Simulation summary

WMo3Ru4 in P-6m2
functional: r2SCAN+SOC
density of states N(E) averaged over approximately E_F ± 0.2 eV: 0.821 states/eV per atom

Ti4Fe2As3 in Amm2
functional: PBEsol
density of states N(E) averaged over approximately E_F ± 0.2 eV: 0.748 states/eV per atom
spin polarization near E_F: -14.83 %
G_Hill: 74.12 GPa
polycrystalline Young's modulus (Hill): 193.8 GPa
maximum local spin moment: 1.121 Bohr magnetons
Voigt-Reuss-Hill Poisson ratio ν_VRH: 0.307

Cu8In in I4/mmm, (100) surface, 7.8 Å film
functional: r2SCAN
remark: doubtful
density of states N(E) averaged over approximately E_F ± 0.2 eV: 0.268 states/eV per atom

barium cuprate (10-10) in P3121, film thickness 11.4 Å
functional: HSE06
density of states N(E) averaged over approximately E_F ± 0.2 eV: 0.285 states/eV per atom